otherwise clean Si(001)-2×1 with one P atom in the nearest top site of the same kind that isn't bonded to the site, reaction SiH2Cl* → SiH2* + Cl* (decomposition of an adsorbed fragment; the group's Cl moves to a surface Si atom that is three or more bonds from its site, and its Si atom bonds to a surface Si atom that is two bonds from its site) at the two atoms of one dimer (Si-SiH2Cl and Si-Cl), surface supercell of 2.36 nm² / rev-vdW-DF2//r2SCAN+rVV10 (remark: r2SCAN+rVV10 missed its lab check on barriers; a state with two lone dangling bonds may have a lower, spin-polarized form) / barrier height with respect to the start of the path: 0.51 eV / overall energy barrier (largest rise from any state to a later one): 0.51 eV
α-cristobalite SiO2(101) surface with 4.9 single silanols/nm², etch step (*O)Si(CH3)3 + HF(g) + NH3(g) → *OH + NH3(g) + SiF(CH3)3(g) (HF breaking the last Si-O back bond, with NH3 as the proton's relay), in-plane cell area of 1.63 nm² / HSE06-D3(BJ)//r2SCAN+rVV10 with a ωB97M-V cluster correction (remark: r2SCAN+rVV10 missed its lab check on barriers; a higher saddle may lie on the way; a lower path may exist; other bonds change too; the saddle covers only a later part of the step) / barrier height ΔE‡ above the adsorbed pre-reaction complex: 1.33 eV / ΔE‡ measured from the separated reactants: -0.22 eV / effective barrier (largest energy rise from an earlier to a later state along the pathway, including desorption): 1.56 eV
OH-terminated amorphous InGaZnO4 (6.9 OH/nm²), reaction O-H* + O-SiH2(NHtBu)* → (O)2SiH2* + tBuNH2 (later ligand exchange; following O-H* + SiH2(NHtBu)2 → O-SiH2(NHtBu)* + tBuNH2; the grafted Si is bonded to one O of the surface), surface supercell of 1.16 nm² / ωB97M-V//r2SCAN+rVV10 (remark: r2SCAN+rVV10 missed its lab check on barriers; may be largely strain; one patch of a glass that a learned potential made; the saddle covers only part of the step) / E_a: 0.66 eV / energy barrier of the reverse surface reaction, from adsorbed products: 0.10 eV
bare TiN(100), reaction C4H9S* → C4H8 + SH* at a full inhibitor layer of butanethiol (bound by BuSH → C4H9S* + ½ H2; 5.6 per nm²), 1.78 nm² cell / RPBE//r2SCAN+rVV10 (remark: r2SCAN+rVV10 missed its lab check on layers' densities and losses) / E_a: 2.67 eV / greatest barrier out of a local minimum on the reaction path: 2.68 eV / energy of reaction to the adsorbed products: 0.05 eV / reaction energy with products at infinite separation: -0.67 eV / product desorption energy: -0.72 eV
otherwise H-terminated Si(001)-(2×1), reaction Si2H6(g) → SiH3* + SiH3* (dissociative adsorption) at the two atoms of one dimer (bare Si and bare Si), surface supercell of 2.36 nm² / HSE06-D3(BJ)//r2SCAN+rVV10 with a CCSD(T) cluster correction (remark: r2SCAN+rVV10 missed its lab check on barriers) / ΔE‡ (from the adsorbed state): 0.74 eV / apparent barrier referenced to separated reactants: 0.29 eV / energy barrier of the reverse step: 3.05 eV / overall energy barrier (largest rise from any state to a later one): 0.74 eV
(0001)-oriented β-Si3N4 covered by NH2 and NH species at respective areal densities of 6.0 and 6.0 per nm², etch step (*N)2SnF2 + H2O(g) → (*N)SnF2(OH) + *NH (H2O breaking the Sn-N back bond; once the site has reacted with 1 HF; Sn in place of the reacting Si atom; the site also has a dative bond to *NH2), in-plane cell area of 1.50 nm² / r2SCAN+rVV10 (remark: this method missed its lab check on barriers; a higher saddle may lie on the way) / barrier height ΔE‡ above the adsorbed pre-reaction complex: 1.18 eV / ΔE‡ measured from the separated reactants: 0.51 eV / E_a (reverse): 0.95 eV
Si0.5Ge0.5(100)-(2×1), with one H on each dimer atom, reaction Si-H* + aniline → Si-NHPh* + H2, 1.22 nm² cell / r2SCAN+rVV10 (remark: this method missed its lab check on barriers; one random arrangement of the alloy) / barrier height measured from the adsorbed state: 1.63 eV / transition-state energy referenced to the reactants at infinite separation: 1.23 eV
a-HfO2 with a surface OH coverage of 6.7 per nm², reaction CH3O3S* + H* → MeSO3H at a full inhibitor layer of methanesulfonic acid (bound by MeSO3H + OH* → CH3SO3* + H2O; 4.2 per nm²), supercell area of 1.19 nm² / r2SCAN+rVV10 (remark: this method missed its lab check on layers' densities and losses; a higher saddle may lie on the way; one patch of a glass that a learned potential made) / E_a: 1.34 eV
bare α-Al2O3(0001), reaction NH3 → NH2* + H* (dissociative adsorption), 1.37 nm² cell / HSE06-D3(BJ)//r2SCAN+rVV10 (remark: r2SCAN+rVV10 missed its lab check on barriers) / ΔE‡ (from the adsorbed state): 0.92 eV / apparent barrier referenced to separated reactants: -0.92 eV / energy barrier of the reverse step: 0.07 eV
amorphous Si2N2O (1.7 NH2/nm², 3.4 OH/nm², 3.4 NH/nm²), reaction O-H* + B2H6 → O-BH2* + BH3* + H2 (with further changes of bonds), supercell area of 1.18 nm² / rev-vdW-DF2//r2SCAN+rVV10 (remark: r2SCAN+rVV10 missed its lab check on barriers; a lower path may exist; its edge-sharing tetrahedra may be unusually reactive; one patch of a glass that a learned potential made; other bonds change too; the slab has a lower form) / barrier height measured from the adsorbed state: 0.79 eV / transition-state energy referenced to the reactants at infinite separation: 0.45 eV
porous OSG (SiCOH) with CH3/Si = 2/3 (Si27C18O45H54 cell), reaction Si-O + HBr → Si-Br + H-O of one molecule with one Si-O bond, for the bond with the lowest-lying transition state identified / PBE0-D3(BJ) on r2SCAN+rVV10 geometries (remark: barely checked against measurements; the glass is a bond-switching model; probably about 0.2 eV too low, to judge by coupled cluster on molecules) / activation energy E_a from the lowest-energy pre-reaction state at the bond: 1.13 eV